Simulation summary

Calculations on RuCp2 adsorbed on amorphous SiO2 with 4.1 OH per nm² (coverage 0.69 per nm², intact) with rev-vdW-DF2//r2SCAN+rVV10 (remark: the same calculation in r2SCAN+rVV10 missed its lab check; one small patch, and a learned potential made the glass; the surface is metastable, as it has a lower form) yield an E_slab+ads − E_slab − E_ads,free of -0.90 eV. Calculations on Ni(Me-amd)2 adsorbed on Al/Ni-terminated NiAl(110) (Me-amd: N,N'-dimethylacetamidinate) with RPBE//rev-vdW-DF2 (remark: the same calculation in rev-vdW-DF2 missed its lab check) yield a chemisorption or physisorption energy (negative if bound) of -0.98 eV and a formation energy (reference phases: Ni(s), CH₄(g), NH₃(g), H₂(g)) of 11.12 eV. With rev-vdW-DF2//r2SCAN+rVV10, we obtain for H₂S/fluorinated m-ZrO₂(-111) (18.0 F nm⁻²) (coverage 0.75 per nm², intact) (remark: not checked against measurements; the surface is metastable, as it has a lower form; a bond of the surface opens) an E_slab+ads − E_slab − E_ads,free of -0.54 eV. Calculations on MoO₂Cl₂* on Si-precovered Mo(110), 16.9 Si nm⁻² (1.12 nm² cell) with RPBE//rev-vdW-DF2 (remark: the same calculation in rev-vdW-DF2 missed its lab check on clean surfaces; the surface itself rearranges; the layer rearranges into a higher form than its reference, and a lower one may exist; a ligand has nearly left the adsorbed molecule) yield a chemisorption or physisorption energy (negative if bound) of -0.30 eV. With r2SCAN+rVV10//rev-vdW-DF2, we obtain for AlFI₂ adsorbed on the Al/Ir-terminated IrAl(110) surface (remark: the same calculation in rev-vdW-DF2 missed its lab check; some starts fell apart, so it may be short-lived) a chemisorption or physisorption energy (negative if bound) of -3.53 eV and a formation energy (reference phases: Al(s), HF(g), HI(g), H₂(g)) of -6.68 eV. Calculations on CF₄ on Si(100)-(2×1) where every dimer carries one NH₂ on one atom and one H on the other, the NH₂ always on the same side of the row (coverage 0.85 per nm², intact) with HSE06-D3//r2SCAN+rVV10 (remark: not checked against measurements) yield an E_slab+ads − E_slab − E_ads,free of -0.13 eV. Calculations on benzotriazole adsorbed on fluorinated monoclinic HfO2(-111), with 18.3 F per nm² (coverage 0.76 per nm², intact) with rev-vdW-DF2//r2SCAN+rVV10 (remark: not checked against measurements; the surface is metastable, as it has a lower form; a bond of the surface opens) yield an E_slab+ads − E_slab − E_ads,free of -1.35 eV. Calculations on NO on fluorinated alpha-Al₂O₃(0001) with 15.3 bridge-bonded F per nm² (coverage 0.73 per nm², intact) with RPBE-D3//r2SCAN+rVV10 (remark: not checked against measurements) yield an E_slab+ads − E_slab − E_ads,free of -0.11 eV.